formula; system; theory; remark; result
the gas-phase oxidative addition Ir(acac)(cod) + H2O → IrH(acac)(cod)(OH); acac: acetylacetonate, cod: 1,5-cyclooctadiene; ωB97X-D3(BJ); -; "O-H distance (broken bond, in the product) 2.44 Å; O-H Mayer bond order (broken bond, in the product) 0.00; Ir-O distance (new bond in the product) 2.00 Å; Ir-O Mayer bond order (new bond in the product) 0.90; Ir-H distance (new bond in the product) 1.55 Å; Ir-H Mayer bond order (new bond in the product) 0.87"
gaseous HOI⁻; doublet, anion of: hypoiodous acid; ωB97X-D3(BJ); -; "O-H distance 0.966 Å; O-I distance 2.573 Å; H-O-I angle 87 degrees"
gas-phase reaction Rh(acac) + H2O → RhH(acac)(OH); acac: acetylacetonate; ωB97X-D3(BJ); -; "O-H distance (reacting bond in the second reactant) 0.96 Å; O-H Mayer bond order (reacting bond in the second reactant) 1.00; Hirshfeld charge on the O in the second reactant -0.33 e"
H2O oxidative addition to [Ru(dmbd)(CO)2] forming [RuH(dmbd)(OH)(CO)2] in the gas phase; dmbd: 2,3-dimethylbutadiene; ωB97X-D3(BJ); a species has a lower, rearranged form; "O-H distance (broken bond, in the product) 2.53 Å; O-H Mayer bond order (broken bond, in the product) 0.00; Ru-O distance (new bond in the product) 2.09 Å; Ru-O Mayer bond order (new bond in the product) 0.69; Ru-H distance (new bond in the product) 1.58 Å; Ru-H Mayer bond order (new bond in the product) 0.89"